Calculations on a sheet of HfZrS3Se (space group Cm) (1 layer) with HSE06@PBE yield a calculated band gap of 1.71 eV.
With HSE03, we obtain for Na2Se2S (space group Cmc21) a calculated band gap of 1.42 eV.
With WC, we obtain for a (1 0 0)-oriented ordered Ta0.25Nb0.75S2 surface (space group Cmmm) (12.7 Å thick) a calculated band gap of 0.00 eV.
With WC, we obtain for Al3As2P (space group Cc) a calculated band gap of 1.33 eV.